KAgF$_{6}$ in R$\bar{3}$m (at 1.5 GPa) was studied in DFT-PBEsol, where its total (electronic + ionic) dielectric constant equals 5.4. Within DFT-HSE06, FrTlIBr in P2/m is found to have a calculated bandgap energy of 3.75 eV. ScSb$_{2}$Se$_{2}$S$_{2}$Br in C2/m (-1% uniaxial strain along [010]) was studied in rVV10, where its calculated bandgap energy equals 1.24 eV. Within MACE-MPA-0 (machine-learned potential), Ti$_{3}$Cu$_{4}$Ga$_{2}$ in P$\bar{6}$2m is found to have a formation enthalpy of -0.23 eV per atom. Mg$_{5}$TeSe$_{4}$ in Immm was studied in r²SCAN+D4, where its ⟨ε$_{∞}$⟩ equals 6.129 and its n$_{∞}$ (orientational average) equals 2.476. Within DFT-HSE06, lithium indium telluride in P$\bar{3}$m1 (at 4 GPa) is found to have a lowest optical-branch frequency at the BZ center (negative for an imaginary mode) of 98.30 1/cm. Pb$_{4}$CdS$_{3}$Se$_{2}$ in I4mm was studied in r²SCAN+SOC, where its average volume per atom equals 26.6 Å³/atom. SrAgBi in I4$_{1}$md (at 1 GPa) was studied in DFT-r2SCAN, where its a equals 4.676 Å, its c lattice constant equals 16.91 Å, its D$_{calc}$ equals 7.264 g cm⁻³, its average nearest-neighbor distance ⟨d$_{NN}$⟩ equals 3.030 Å, its shortest bond length from Bi to its first coordination sphere equals 2.755 Å and its first-shell Bi bond distance (max.) equals 2.771 Å. Within rVV10, Mo$_{2}$TiTe$_{6}$ in R$\bar{3}$ is found to have an average volume per atom of 27.0 Å³/atom. Within DFT-PBEsol, Ca6S5Se in C2/m (at 6 GPa) (remark: without LO-TO splitting) is found to have a highest-frequency Γ mode without LO–TO splitting of 300 1/cm. Within DFT-PBEsol, Ba$_{2}$YAg$_{5}$S$_{6}$ in C2/m (-0.5% biaxial strain in the (010) plane) (remark: without LO-TO splitting) is found to have a highest-frequency Γ mode without LO–TO splitting of 332 1/cm. MoPt2Se4Te2 in C2/m was studied in rev-vdW-DF2, where its magnetic moment equals 0.25 Bohr magnetons per atom. BiTeSe in C2/m (on the lattice of SbTeSe) was studied in rSCAN, where its density of electronic states g(E) within roughly 0.2 eV on either side of the Fermi level equals 0.385 states/eV per atom. Within DFT-r2SCAN, RuNi3Si8 in Pm-3m (+1.6% biaxial strain in the (001) plane) (remark: doubtful) is found to have a strain energy per atom of 2.849 meV atom⁻¹. Within GLLB-SC, Pb$_{2}$CdSe$_{2}$Te in P3m1 is found to have an electron effective mass m* of 0.22 m_0. Within DFT-r2SCAN, Ge2Sn5Si in Cmm2 (+1.5% biaxial strain in the (001) plane) is found to have a first-shell Si bond distance (max.) of 2.646 Å and a strain perpendicular to the (001) plane of -1.556 %.